NiCl on the Ni-terminated (100) surface of δ-Ni2Si (axes b < a < c) bearing 3.8 N(CH3)2 species per nm², supercell area of 1.05 nm²
functional: rev-vdW-DF2
remark: the layer rearranges into a higher form than its reference, and a lower one may exist
nearest-neighbour Ni_ads–Si_surf distance: 2.29 Å
nearest-neighbor distance from adsorbate Ni to surface Ni: 2.32 Å
nearest-neighbour Cl_ads–Ni_surf distance: 2.25 Å
intramolecular Ni–Cl bond length of the adsorbed species: 2.18 Å